{"formula": "MnAl12", "sg": "Im-3", "case": "-1.5% uniaxial strain along [111]", "xc": "r2SCAN", "density of states within about 0.4 eV of the Fermi energy [states/eV per atom]": 0.265, "elastic strain energy [meV per atom]": 2.038, "σ (uniaxial, tension positive) [GPa]": -2.869}
{"formula": "Ti2TaAlIr4Pt8", "sg": "Fmm2", "xc": "r2SCAN", "density of states within about 0.4 eV of the Fermi energy [states/eV per atom]": 0.459}
{"formula": "Pu4CeCo3", "sg": "I4/mcm", "xc": "AM05", "remark": "doubtful", "density of states within about 0.4 eV of the Fermi energy [states/eV per atom]": 3.024, "spin polarisation near the Fermi level [%]": 63.05, "largest single-site spin moment (m_max) [μB]": 4.925}
{"formula": "Cu1 Mg1 Sb4 Sn2", "sg": "I-4, tetragonal", "xc": "PBEsol", "density of states within about 0.4 eV of the Fermi energy [states/eV per atom]": 0.345}
{"formula": "NbRh2", "sg": "P63/mmc", "xc": "PBEsol", "density of states within about 0.4 eV of the Fermi energy [states/eV per atom]": 1.168}
{"formula": "Ti6CrAl5", "sg": "P2/m", "xc": "PBEsol", "density of states within about 0.4 eV of the Fermi energy [states/eV per atom]": 0.885}
{"formula": "Se5 Ta1 Te3 W3", "sg": "P3m1, trigonal", "xc": "TM", "density of states within about 0.4 eV of the Fermi energy [states/eV per atom]": 0.508}
{"formula": "Al3 B1 Rh6 Y2", "sg": "P-6m2, hexagonal", "xc": "LDA", "density of states within about 0.4 eV of the Fermi energy [states/eV per atom]": 0.429}
{"formula": "Co4 Fe1 V3", "sg": "I4/mmm, tetragonal", "xc": "PBEsol", "density of states within about 0.4 eV of the Fermi energy [states/eV per atom]": 1.121, "arithmetic mean of the Voigt and Reuss shear moduli [GPa]": 114.8, "modulus of elasticity (Hill average) [GPa]": 298.8, "frequency of the highest optical mode at Γ in the computed cell [cm⁻¹]": 347.3, "largest single-site spin moment (m_max) [μB]": 1.208, "ν_H": 0.301}
{"formula": "As4 Ni4 Y3", "sg": "Immm, orthorhombic", "xc": "r2SCAN", "density of states within about 0.4 eV of the Fermi energy [states/eV per atom]": 0.499}
{"formula": "O8 Sb1 Ti3 Zn2", "sg": "R-3m, rhombohedral", "case": "-1% biaxial strain in the (10-10) plane", "xc": "HSE12+SOC", "density of states within about 0.4 eV of the Fermi energy [states/eV per atom]": 0.151}
{"formula": "B4 C2 Rh1 Ru3 Y2", "sg": "C222, orthorhombic", "xc": "TM", "remark": "doubtful: the average over energy may be far from the value at the Fermi level itself, and can even change the other way", "density of states within about 0.4 eV of the Fermi energy [states/eV per atom]": 0.691}
{"formula": "ReO3-type FeF3", "sg": "Pm-3m, cubic", "case": "spins up-down-up-down", "xc": "PBEsol", "remark": "doubtful", "density of states within about 0.4 eV of the Fermi energy [states/eV per atom]": 0.234}
{"formula": "As6 Ga2 In1 Sb3", "sg": "P3m1, trigonal", "xc": "rev-vdW-DF2", "density of states within about 0.4 eV of the Fermi energy [states/eV per atom]": 0.338}
{"formula": "Pt16BiP", "sg": "C2/m", "xc": "LDA", "density of states within about 0.4 eV of the Fermi energy [states/eV per atom]": 0.951}
{"formula": "Ga1 La1 Y3 Zn3", "sg": "R3m, rhombohedral", "case": "R3m order with 25% unlike pairs", "xc": "r2SCAN", "density of states within about 0.4 eV of the Fermi energy [states/eV per atom]": 0.748, "energy difference ΔE with respect to the R3m arrangement having 50% dissimilar-atom pairs [meV per atom]": -7.847}
{"formula": "orthorhombic TiNiSi", "case": "+2% uniaxial strain along [100]", "xc": "OFR2", "density of states within about 0.4 eV of the Fermi energy [states/eV per atom]": 0.520}
{"formula": "Al1 Sn3 Y12", "sg": "P4/mmm, tetragonal", "case": "+1.12% shear strain between [110] and [001]", "xc": "PBEsol", "density of states within about 0.4 eV of the Fermi energy [states/eV per atom]": 1.195, "elastic strain energy [meV per atom]": 0.404, "stress in shear [GPa]": 0.432}
{"formula": "Nb3 S7 Te1 W1", "sg": "Pm, monoclinic", "case": "at 4.5 GPa", "xc": "rev-vdW-DF2", "density of states within about 0.4 eV of the Fermi energy [states/eV per atom]": 0.642}
{"formula": "Na3 Ni1 O2", "sg": "P4_2/mnm, tetragonal", "case": "no spin", "xc": "r2SCAN", "remark": "doubtful: the average over energy may be far from the value at the Fermi level itself, and can even change the other way", "density of states within about 0.4 eV of the Fermi energy [states/eV per atom]": 0.929}
{"formula": "N1 Pb1 Sc1 Ti1", "sg": "P-3m1, trigonal", "case": "P-3m1 order with 0% unlike pairs", "xc": "LDA", "density of states within about 0.4 eV of the Fermi energy [states/eV per atom]": 0.494}
{"formula": "O10 Pb4 V3", "sg": "I4/mmm, tetragonal", "xc": "WC", "density of states within about 0.4 eV of the Fermi energy [states/eV per atom]": 0.368, "spin polarisation near the Fermi level [%]": 64.84, "largest single-site spin moment (m_max) [μB]": 0.958}
{"formula": "C2 Cr1 Mo2 N2 V1", "sg": "P-3m1, trigonal", "case": "on the lattice of TiCrMo2C2N2", "xc": "PBEsol", "density of states within about 0.4 eV of the Fermi energy [states/eV per atom]": 0.413}
{"formula": "Al12 Co1 Pt3", "sg": "P4/mmm, tetragonal", "case": "-2.25% biaxial strain in the (001) plane", "xc": "r2SCAN", "density of states within about 0.4 eV of the Fermi energy [states/eV per atom]": 0.378, "average in-plane stress (tensile positive) [GPa]": -7.049}